- atomic N adsorbed on GaN(10-10), with one NH2 on each top Ga and one H on each top N, θ = 1.01 nm⁻²: r2SCAN+rVV10 (remark: at best metastable, as a reacted form is lower in r2SCAN+rVV10) nearest adsorbate N–surface N bond distance 1.40 Å, shortest hydrogen bond donated by surface N-H groups, H···N distance 1.57 Å